First-principles data

Compound	Symmetry	System	Method	Remark	Result
zinc-blende cadmium(II) telluride	#216	Te-on-Cd antisite, charge 0, atom: Te with 3 Te at 2.94 Å, part of the defect	r²SCAN ΔSCF	such values missed their lab check, which had only other elements	core-level Te 3d binding-energy shift (relative to the perfect crystal) 0.62 eV; initial-state part of the Te 3d shift (relative to the perfect crystal) 0.72 eV; final-state (screening) part of the Te 3d shift (relative to the perfect crystal) -0.10 eV
zinc-blende gallium monophosphide	#216	Te-on-P substitution paired with a Zn-on-Ga substitution, charge 0, atom: Te with 3 Ga at 2.61 Å and 1 Zn at 2.65 Å, part of the defect	HSE06 ΔSCF on r²SCAN geometries	such values missed their lab check, which had only other elements; one k-point can split like atoms by about 0.3 eV	core-level Te 3d binding-energy shift (relative to Te on P's site at charge +1) -0.53 eV
zinc-blende gallium monoarsenide	#216	Te-on-As substitution paired with a Ga-site vacancy, charge -2, atom: Te with 3 Ga at 2.63 Å, part of the defect	HSE06 ΔSCF on r²SCAN geometries	such values missed their lab check, which had only other elements; one k-point can split like atoms by about 0.3 eV	core-level Te 3d binding-energy shift (relative to Te on As's site at charge +1) -1.18 eV